| compound | symmetry | case | functional | remark | result |
|---|---|---|---|---|---|
| α-Co | P6$_{3}$/mmc, no. 194 | - | PBEsol | doubtful | mean Fermi speed 3.460 10⁵ m/s |
| Ta$_{2}$Ga$_{2}$O$_{2}$BrCl$_{7}$ | P1, no. 1 | - | rev-vdW-DF2 | - | harmonic mean of the directional hole effective masses 0.776 mₑ; mixing energy relative to TaGaOCl$_{4}$ and TaGaOBr$_{4}$ in the C2 structure 0.736 meV per atom |
| AgInSn | F$\bar{4}$3m, no. 216 | (110) slab, 11.7 Å thick film | r2SCAN | - | average nearest-neighbor distance 2.859 Å; slab thickness between the outermost nuclei 9.588 Å; smallest interatomic separation 2.808 Å |
| SrMgZnCuSi$_{2}$ | C2/m, no. 12 | - | PBEsol | - | E$_{form}$ -0.30 eV/atom |
| Mg2In9Ga | P4/mmm | neutral In interstitial, 24-atom cell | mBEEF | doubtful | electronic density of states near the Fermi level (within about 0.4 eV) 0.369 states/eV per atom |
| Sc$_{6}$Sb$_{3}$AsSe$_{2}$ | C2/m, no. 12 | - | PBEsol | - | electronic density of states near the Fermi level (within about 0.4 eV) 0.384 states/eV per atom |
| HfRhP | P31m, no. 157 | neutral Rh on the Hf site (Rh$_{Hf}$), simulation box of 27 atoms | v2-sregTM | - | electronic density of states near the Fermi level (within about 0.4 eV) 0.518 states/eV per atom |
| β-BeO | - | Si on the Be site (Si$_{Be}$), site fraction 1/16 | SOGGA11 | - | photon energy at which the absorption coefficient reaches 10 μm⁻¹ 3.583 eV; power reflection coefficient at 589 nm 8.950 %; n at 589 nm 1.854; extinction coefficient at 589 nm 0.000; n at 193 nm 1.921; extinction coefficient at 193 nm 0.061 |